Computed values

| Crystal | Symmetry | System | Functional | Remark | Result |
|---|---|---|---|---|---|
| SrNi2Si2N (100) surface | I4/mmm, #139 | 7.6-Å-thick slab | DFT-r2SCAN | - | mean distance to the nearest neighbour 2.033 Å; distance between the film's outermost nuclei 5.934 Å; shortest distance between two atoms 1.698 Å |
| Mo5Al3 | C2/c | Cr substituting for Mo (14-fold site), 1 in 20 | DFT-r2SCAN | - | density of states within about 0.4 eV of the Fermi level 0.596 states/eV per atom |
| TiNbMo (11-20) surface | P3m1, #156 | 11.2-Å-thick slab | r²SCAN+D3(BJ)-ATM+SOC | - | density of states within about 0.2 eV of the Fermi level 1.131 states/eV per atom |
| Sc2MnPd9 | P4/mmm | neutral O interstitial, 24-atom cell, from the pure elements | DFT-HSE06 | doubtful: it includes the strain energy of another functional's geometry | defect formation energy -0.46 eV |